{"compound": "reaction Ru(CH2CHCHCH2)(PhEt)* → Ru(cyclo[C(CHCH3)CHCHCHCHCH])(CH2CHCHCH2)* + H* on Ru(0001)", "system": "PhEt: ethylbenzene", "method": "harmonic transition-state theory on RPBE//rev-vdW-DF2", "200 °C forward rate constant, log10(k/s⁻¹)": 8.1, "300 °C forward rate constant, log10(k/s⁻¹)": 9.0, "400 °C forward rate constant, log10(k/s⁻¹)": 9.7, "300 °C reverse rate constant per site at unit coverages, log10(k/s⁻¹)": 2.2, "base-10 logarithm of the reactive sticking coefficient at 300 °C": -5.5}
{"compound": "the reaction MoBr4* + Si* → MoBr3* + SiBr* on Mo(110)", "method": "harmonic transition-state theory on optB88-vdW//rev-vdW-DF2", "remark": "the same calculation in rev-vdW-DF2 missed its lab check on barriers; the barrier may be far too high, as the path may not begin at the reactant's lowest pose; only an estimate, as no saddle converged; a reactant or product has no intact minimum", "log10 k_fwd (s⁻¹ per site, unit coverages) at 200 °C": -3.9, "log10 k_fwd (s⁻¹ per site, unit coverages) at 300 °C": -1.0, "log10 k_fwd (s⁻¹ per site, unit coverages) at 400 °C": 1.1}